formula	space group	theory	remark	ΔE_mix vs. P3m1 Ge₃Sn and P3m1 Ge₃C [meV atom⁻¹]
trigonal Ge₁₈SnC₅	P31m, no. 157	LAK	doubtful: it includes the strain energy of another functional's geometry	37.13